First-principles data

RbLiBeH4 (P21/m) by HSE06 => theoretical band gap 6.0 eV
NaH$_3$As$_2$O$_7$ (C2/m) by HSE06 => theoretical band gap 5.5 eV
Ni$_5$Pt$_7$ (C2/m) by HSE06 => theoretical band gap 0.0 eV
Ca$_4$Zn$_3$Sn (R$\bar{3}$m) by r²SCAN => theoretical band gap 0.0 eV
K6Ti2O7 (P21/c) by HSE06 => theoretical band gap 5.0 eV
CaLa2Si2 (P4/mbm) by HSE06 => theoretical band gap 0.0 eV
Li$_4$Fe$_2$Cr$_3$Ti$_3$O$_{16}$ (P1) by r2SCAN+U => theoretical band gap 0.5 eV
CrV2O4 (I41/a) by HSE06 => theoretical band gap 1.9 eV
Tl$_2$Zr$_2$S$_5$ (C2/c) by r2SCAN+rVV10 => theoretical band gap 1.9 eV
Ca$_2$MnIr$_4$Ge$_3$ (P$\bar{4}$m2) by r²SCAN => theoretical band gap 0.0 eV
Lu$_2$ZrO$_5$ (Cmcm) by GW (G0W0@r2SCAN) => theoretical band gap 6.2 eV
LaNbPO (P4/nmm) by HSE06 => theoretical band gap 0.0 eV